Computed values

Pd<sub>2</sub>CuSn<sub>4</sub> [R-3m], +5.4% [0001]/[1-100] shear strain; r2SCAN meta-GGA; density of states within about 0.2 eV of the Fermi energy 0.353 states/eV per atom; ΔE vs. the undeformed cell 7.064 meV per atom; shear stress 2.049 GPa
monoclinic BaBiO3 [C2/m]; HSE06 hybrid DFT; formation energy from the elements -1.8 eV per atom
NaHf<sub>2</sub>N<sub>3</sub> [P-3m1], (0001) biaxial strain, ε = +1%; vdW-DF3-opt2; theoretical E<sub>g</sub> (direct) 2.555 eV
CdSiN<sub>2</sub> [I-42d], at a pressure of 2 GPa; PET-OMAD-S+D3(BJ) (machine-learned potential) (remark: without LO-TO splitting); highest phonon wavenumber at q = 0 (without LO–TO splitting) 911 cm^-1
MgBeGe2As4 [I-4]; r2SCAN meta-GGA (remark: doubtful); average ε<sub>∞</sub> 11.08; long-wavelength index of refraction (isotropic average) 3.329
NiCuP<sub>2</sub> [P-3m1]; GAM; volume per atom 13 Å³ per atom
Ga3AlN3Sb [Cm]; SCAN; density of states within about 0.2 eV of the Fermi energy 0.036 states/eV per atom
CsVN2 [Fd-3m]; r2SCAN meta-GGA; formation energy from the elements -1.0 eV per atom